{"compound": "IrLaO₃", "space_group": "Pnma", "method": "r2SCAN shifted to the HSE06 gap", "refractive index in the long-wavelength limit": 2.64, "optical dielectric constant": 6.95, "RI at 589 nm": 2.88, "long-wavelength refractive-index anisotropy": 0.084, "optical birefringence at 589 nm": 0.126, "direct absorption onset at α = 1 μm⁻¹ [eV]": 2.62}
{"compound": "BaAuCmSe₃", "space_group": "Cmcm", "method": "r2SCAN+rVV10 shifted to the HSE06 gap", "refractive index in the long-wavelength limit": 2.74, "optical dielectric constant": 7.50, "RI at 589 nm": 3.05, "long-wavelength refractive-index anisotropy": 0.072, "optical birefringence at 589 nm": 0.138, "direct absorption onset at α = 1 μm⁻¹ [eV]": 2.30}
{"compound": "PaCoTe₂", "space_group": "R3m", "method": "r2SCAN+rVV10 shifted to the HSE06 gap", "refractive index in the long-wavelength limit": 3.65, "optical dielectric constant": 13.4, "RI at 589 nm": 3.85, "long-wavelength refractive-index anisotropy": 0.679, "optical birefringence at 589 nm": 0.871, "direct absorption onset at α = 1 μm⁻¹ [eV]": 1.18}
{"compound": "NpSrBa₂O₆", "space_group": "P2₁/c", "method": "r2SCAN shifted to the HSE06 gap", "refractive index in the long-wavelength limit": 1.93, "optical dielectric constant": 3.71, "RI at 589 nm": 1.96, "long-wavelength refractive-index anisotropy": 0.015, "optical birefringence at 589 nm": 0.015, "V-number": 38}